{"formula": "CuV2O6", "sg": "P-1", "xc": "HSE06", "MFP below which phonons contribute 50% of κ_lat at 300 K (HSE06, BTE) [nm]": 4.8, "four-phonon scattering fraction for heat-carrying phonons at 300 K (BTE, HSE06) [%]": 22.6}
{"formula": "Mg6Cu16Si7", "sg": "Fm-3m", "case": "gap: HSE06, wavelength: 365, period: 100, width: 30, height: 150", "xc": "Meep, on PBEsol", "wire-grid polarisation extinction ratio for 365 nm light [dB]": 28.6, "365 nm transmittance as a wire-grid polarizer [%]": 71}